{"compound": "the reaction CCHC* → CHC* + C* on Rh(211) precovered with 19.7 O per nm²", "system": "1.07 nm² cell", "method": "RPBE//rev-vdW-DF2", "remark": "the surface itself rearranges; the layer rearranges into a higher form than its reference, and a lower one may exist; may include a further rebuilding of the surface", "Ea from the adsorbed reactant [eV]": 2.14}
{"compound": "*BH3 → *BH2 + *H on Mo(110) predosed with iodine to 6.2 atoms nm⁻²", "system": "periodic surface cell of 1.12 square nanometres", "method": "RPBE//rev-vdW-DF2", "Ea from the adsorbed reactant [eV]": 0.15, "transition-state energy relative to the separately adsorbed products [eV]": 0.50, "difference in gas-referenced transition-state energy between the covered and clean surfaces (covered − clean) [eV]": 0.98}